First-principles data

Compound, Case, expt., Method, Remark, Result
P in place of Ge at the interface of Al(001) on Ge(001), 1.55×10¹⁴ per cm², -, r²SCAN, an idealized interface; this method failed its lab check, "barrier height for electrons (Φ_B,n) 0.13 eV; SBH for holes 0.22 eV"
YPd3 (110) (Pm-3m)/AlInAs2 (100) (P-4m2) [zincblende (110)] contact, -, -, r2SCAN+rVV10 with HSE06 band edges, this method failed a lab check: a barrier's change between two metals on one substrate, Φ_Bn 0.74 eV; Φ_Bp 0.66 eV
InGaAs2 (110) with an IrGa overlayer, -, -, r2SCAN with HSE06 band edges, this method failed its lab check, Φ_Bn -0.24 eV; Φ_Bp 0.76 eV
c-BN (001) with a pentamagnesium digallide overlayer, -, -, r2SCAN with HSE06 band edges, this method failed its lab check, Φ_Bn 3.06 eV; Φ_Bp 2.73 eV
silicon (001) with an AuGa overlayer, -, -, r2SCAN with HSE06 band edges, this method failed its lab check, Φ_Bn 0.68 eV; Φ_Bp 0.44 eV
Cu(111) on SrF2(111) (fluorite structure), -, -, r2SCAN+rVV10 with HSE06 band edges, -, Φ_Bn 3.78 eV
cadmium telluride (001) with a ScRu overlayer, -, -, r2SCAN with HSE06 band edges, this method failed its lab check, Φ_Bn 0.21 eV; Φ_Bp 1.04 eV
thorium mononitride (110) (Fm-3m)/silver aluminum selenide (101) (I-42d) contact, -, -, r2SCAN+rVV10 with HSE06 band edges, this method failed a lab check: a barrier's change between two metals on one substrate, Φ_Bn 0.56 eV; Φ_Bp 1.75 eV
Cu2SnTe3 (010) (Imm2)/PrSF (001) (P4/nmm) contact, -, -, r2SCAN+rVV10 with HSE06 band edges, this method failed a lab check: a barrier's change between two metals on one substrate; 4f levels left out, Φ_Bn 0.02 eV; Φ_Bp 2.06 eV
ruthenium (0001)/single-layer zirconium triselenide contact, -, -, r2SCAN+rVV10 with HSE06 band edges, "the sheet didn't stay whole; this method failed a lab check: a barrier's change between two contacts, against spectra", Φ_Bn 0.124 eV; Φ_Bp 1.10 eV
alumina (0001) (corundum type)–indium (101) interface, -, -, r2SCAN+rVV10 with HSE06 band edges, -, Φ_Bn 4.86 eV
amorphous B0.6Si0.4O1.24N0.31 on 4H-SiC, -, -, r2SCAN with hybrid band edges, a learned potential made the glass; this method failed a lab check: barrier for electrons, conduction band offset (insulator relative to the semiconductor) 3.29 eV
a-Zn0.7La0.3O0.84N0.21–4H-SiC interface, -, -, r2SCAN with hybrid band edges, a learned potential made the glass; this method failed a lab check: barrier for electrons, conduction band offset (insulator relative to the semiconductor) -1.105 eV
H-terminated diamond (111) with a titanium aluminide overlayer, -, -, r2SCAN with HSE06 band edges, this method failed its lab check, Φ_Bn 4.79 eV; Φ_Bp 0.50 eV
zinc blende-type boron arsenide (110)–antimony (0001) interface, -, -, r2SCAN+rVV10 with HSE06 band edges, -, Φ_Bn 1.33 eV
O-terminated diamond (110) with a vanadium disilicide overlayer, -, -, r2SCAN with HSE06 band edges, this method failed its lab check, Φ_Bn 2.90 eV; Φ_Bp 2.40 eV
CoZn13 on BeTe(110), -, -, r2SCAN with HSE06 band edges, this method failed its lab check, Φ_Bn 1.70 eV; Φ_Bp 0.71 eV
wolframite-type indium tantalate (−111)–titanium nitride (001) interface, -, -, r2SCAN+rVV10 with HSE06 band edges, -, Φ_Bn 1.68 eV
aluminum nitride (10-10) with a NbGa3 overlayer, -, -, r2SCAN with HSE06 band edges, this method failed its lab check, Φ_Bn 2.15 eV; Φ_Bp 3.46 eV
diplatinum silicide (100) (I4/mmm)/barium orthostannate (001) (I4/mmm) contact, -, -, r2SCAN+rVV10 with HSE06 band edges, this method failed a lab check: a barrier's change between two metals on one substrate, Φ_Bn 2.04 eV; Φ_Bp 2.38 eV
β-Ga2O3 (001) with a VPt3 overlayer, -, -, r2SCAN with HSE06 band edges, this method failed its lab check, Φ_Bn 0.58 eV; Φ_Bp 3.60 eV
In2AsP (110) with a bismuth overlayer, -, -, r2SCAN with HSE06 band edges, this method failed a lab check: a barrier's change between two contacts on one III–V crystal; this method failed a lab check: a barrier's change between two nitrides or other such compounds on Si or Ge, Φ_Bn 0.06 eV; Φ_Bp 0.69 eV
gallium arsenide (110) with a ScGa overlayer, -, -, r2SCAN with HSE06 band edges, this method failed its lab check, Φ_Bn 0.40 eV; Φ_Bp 0.83 eV
monolayer WSSe (S side down) on Mo(111), -, -, r2SCAN+rVV10 with HSE06 band edges, "this method failed a lab check: a barrier's change between two contacts, against spectra", Φ_Bn 0.748 eV; Φ_Bp 1.182 eV
titanium aluminide (101) (P4/mmm)/yttrium niobate (22-1) (C2/c) contact, -, -, r2SCAN+rVV10 with HSE06 band edges, this method failed a lab check: a barrier's change between two metals on one substrate, Φ_Bn 1.01 eV; Φ_Bp 4.17 eV
Ir on Ge(111), -, "Ir on Ge: Schottky barrier for electrons = 0.42 eV (300 K, n-type, highest reported value)", r2SCAN with HSE06 band edges, -, Φ_Bn 0.66 eV; Φ_Bp 0.00 eV
MnPd (001) (P4/mmm)/zinc selenide (100) (F-43m) contact, -, -, r2SCAN+rVV10 with HSE06 band edges, this method failed a lab check: a barrier's change between two metals on one substrate, Φ_Bn 1.30 eV; Φ_Bp 1.04 eV
Sb2Te (0001) (P-3m1)/CaGe2O5 (10-1) (P-1) contact, -, -, r2SCAN+rVV10 with HSE06 band edges, this method failed a lab check: a barrier's change between two metals on one substrate, Φ_Bn 0.77 eV; Φ_Bp 3.90 eV
VNi3 (001) (I4/mmm)/zirconia (001) (P42/nmc) contact, -, -, r2SCAN+rVV10 with HSE06 band edges, this method failed a lab check: a barrier's change between two metals on one substrate, Φ_Bn 1.76 eV; Φ_Bp 3.93 eV
yttrium hexaboride (110) (Pm-3m)/gallium oxide (100) (C2/m) contact, -, -, r2SCAN+rVV10 with HSE06 band edges, this method failed a lab check: a barrier's change between two metals on one substrate, Φ_Bn -0.31 eV; Φ_Bp 4.48 eV
silica (0001) (quartz type)–chromium (110) interface, -, "Cr on SiO2 (amorphous): Schottky barrier for electrons = 3.28 eV (film, SiO2 electron affinity taken as 0.9 eV, C-V)", r2SCAN+rVV10 with HSE06 band edges, -, Φ_Bn 2.39 eV
Sb-doped type-B CoSi2/Si(111) interface (Sb on Si site), 1.95 x 10^14 cm^-2, -, r²SCAN, a lone dopant may differ; an idealized interface; this method failed its lab check, "barrier height for electrons (Φ_B,n) 0.22 eV; SBH for holes 0.56 eV"